RPBE//rev-vdW-DF2 run on O2 adsorbed on PF3-precovered Rh(111) with 3.0 PF3 per nm², supercell area of 1.01 nm² (remark: the same calculation in rev-vdW-DF2 missed its lab check on clean surfaces) finished: adsorption energy (negative if bound) = -0.83 eV
optB88-vdW//rev-vdW-DF2 run on atomic I adsorbed on Ru(0001) precovered with 1.3 cod per nm², 1.59 nm² cell, cod: 1,5-cyclooctadiene (remark: the same calculation in rev-vdW-DF2 missed its lab check on clean surfaces) finished: adsorption energy (negative if bound) = -3.59 eV
RPBE//rev-vdW-DF2 run on NH3 adsorbed on Ir(111) precovered with 7.8 Cl per nm², 1.03 nm² cell (remark: the same calculation in rev-vdW-DF2 missed its lab check on clean surfaces; the layer rearranges into a higher form than its reference, and a lower one may exist; the search may have missed a lower arrangement of the layer) finished: adsorption energy (negative if bound) = -0.85 eV, change in adsorption energy from the clean surface (positive if weaker) = -0.11 eV
optB88-vdW//rev-vdW-DF2 run on Ru/Si-terminated CsCl-type RuSi(110) precovered with 14.4 Si per nm², with C2H2 adsorbed, supercell area of 0.97 nm² (remark: the same calculation in rev-vdW-DF2 missed its lab check on clean surfaces; the surface itself rearranges; an adsorbed state may be short-lived) finished: adsorption energy (negative if bound) = -2.47 eV, change in adsorption energy from the clean surface (positive if weaker) = -0.70 eV